Simulation summary

Compound & Space group & Functional & Result \\
\hline
Au3SrBa2 & P-3m1, trigonal & DFT (r2SCAN) & interband part of Im ε(ω) at a photon energy of 0.5 eV 37; interband part of Im ε(ω) at a photon energy of 0.75 eV 10; interband part of Im ε(ω) at a photon energy of 1 eV 7.9; interband part of Im ε(ω) at a photon energy of 1.25 eV 6.8; interband part of Im ε(ω) at a photon energy of 1.5 eV 6.4; interband part of Im ε(ω) at a photon energy of 2 eV 6.3 \\
LaKTe4 & P4/nbm, tetragonal & r2SCAN+rVV10 & calculated minimum direct energy gap 1.39 eV; calculated band gap including spin-orbit coupling 0.64 eV \\
C28H22N8O6 & P-1, triclinic & r2SCAN+rVV10 shifted to the HSE06 gap & refractive index (589 nm, 27° from c) 1.52; 589 nm index of refraction with vibration direction approximately normal to (100) 1.94; index of refraction at 21° to the b-axis for a wavelength of 589 nm 2.12 \\
C10H6N2O4S & P-1, triclinic & r2SCAN+rVV10 shifted to the HSE06 gap & refractive index n at 48° from [100] (λ = 589 nm) 1.56; refractive index (589 nm, 51° from c) 2.12; index of refraction at 39° to the b-axis for a wavelength of 589 nm 2.60 \\
Al6RhCo5 & Cmmm, orthorhombic & DFT (r2SCAN) & bulk elastic modulus 177 GPa \\
V2Tl3Cl9 & Cm, monoclinic & r2SCAN+U+rVV10 & mean atoms-in-molecules (AIM) basin volume for Tl 30.1 Å3; mean atoms-in-molecules (AIM) basin volume for V 9.1 Å3; mean atoms-in-molecules (AIM) basin volume for Cl 27.2 Å3 \\
ZnAgLaAs2 & P3m1, trigonal & DFT (r2SCAN) & E_hull 23 meV/atom; cohesive energy per atom 3.62 eV/atom; volumetric mass density 6.72 g/cm³ \\
InPt2SrSb & P21/m, monoclinic & DFT (r2SCAN) & number of electrons in occupied 5d states per Pt atom 9.2; Pt 5d-band center vs. EF (occupied states) -3.34 eV; number of electrons in occupied 5s states per In atom 1.3; In 5s-band center vs. EF (occupied states) -5.74 eV; number of electrons in occupied 5p states per In atom 2.2; In 5p-band center vs. EF (occupied states) -3.03 eV \\
Ga2ScCa & P4/mmm, tetragonal & DFT (r2SCAN) & Sc quadrupolar coupling magnitude 12.8 MHz; frequency of the uppermost Sc NQR line 2.75 MHz; Ga-site Vzz 0.64 ×10²¹ V/m²; η of the EFG at Ga 0.00; Ga quadrupolar coupling magnitude 2.65 MHz; frequency of the uppermost Ga NQR line 1.33 MHz \\
FrHTe & Amm2, orthorhombic & hybrid DFT (HSE06) & calculated Eg 1.18 eV \\
Na4CmO4 & C2/m & DFT (r2SCAN) & V/N 15.0 Å³ per atom \\
Cr3W2B4 & P21/c, monoclinic & DFT (r2SCAN) & W-site Vzz 11.1 ×10²¹ V/m²; η of the EFG at W 0.32 \\
NaSeO2Br & P21/m, monoclinic & DFT (r2SCAN) & calculated minimum direct energy gap 2.36 eV \\
RbLiMg2Cl6 & C2/c & r2SCAN+rVV10 & minimum Mg–Cl interatomic distance 2.31 Å; minimum Li–Cl interatomic distance 2.32 Å; minimum Rb–Cl interatomic distance 3.15 Å \\
ZnAg3Ba3 & C2/m, monoclinic & DFT (r2SCAN) & density of states at the Fermi level 0.64 per eV per atom \\
C18H14N2O4S & P-1, triclinic & r2SCAN+rVV10 & mean atoms-in-molecules (AIM) basin volume for C 9.8 Å3; mean atoms-in-molecules (AIM) basin volume for H 5.4 Å3; mean atoms-in-molecules (AIM) basin volume for O 17.5 Å3; mean atoms-in-molecules (AIM) basin volume for N 15.0 Å3; mean atoms-in-molecules (AIM) basin volume for S 26.0 Å3 \\
Rb4TlBr6 & P4/mnc & r2SCAN+rVV10 & unscreened free-electron (Drude) plasma energy 1.92 eV; lowest bare plasma energy over all polarisations 0.18 eV; lowest-energy plasmon 1.40 eV; interband absorption edge 1.48 eV; width of the transparency window above the plasmon 0.08 eV; fraction of incident sunlight absorbed by an opaque specimen 79 % \\
Sn3Pd4MgCa2 & P-4m2, tetragonal & DFT (r2SCAN) & average net Bader charge per Ca atom 1.45 e; average net Bader charge per Mg atom 1.51 e; average net Bader charge per Pd atom -1.12 e; average net Bader charge per Sn atom 0.02 e \\
Ta2CeCs2O7 & C2/m, monoclinic & r2SCAN+U & formation energy -3.04 eV/atom \\
MoW2 & C2/m, monoclinic & DFT (r2SCAN) & interband part of Im ε(ω) at a photon energy of 3 eV 24; interband part of Im ε(ω) at a photon energy of 5 eV 24 \\
CrCa2AsO6 & P21/m, monoclinic & r2SCAN+U & effective electron mass in the a direction 0.78 m_e; electron effective mass along the c axis 0.82 m_e; b-axis electron effective mass 2.3 m_e \\
Rb4H4Te2O10·10H2O & P-1, triclinic & r2SCAN shifted to the HSE06 gap & refractive index in the long-wavelength limit 1.55; ε∞ 2.41; refractive index n (λ = 589 nm) 1.57; long-wavelength birefringence 0.027; birefringence at 589 nm 0.029; Abbe number Vd 57 \\
YErLi2Se4 & P2/m, monoclinic & r2SCAN shifted to the HSE06 gap & refractive index in the long-wavelength limit 2.46; ε∞ 6.04; refractive index n (λ = 589 nm) 2.62; long-wavelength birefringence 0.103; birefringence at 589 nm 0.142; direct optical absorption onset E_onset at 1 μm⁻¹ 3.55 eV \\
PtSrSi2 & Cmcm, orthorhombic & DFT (r2SCAN) & ρλ product along the least favorable axis 41.4 ×10⁻¹⁶ Ω m² \\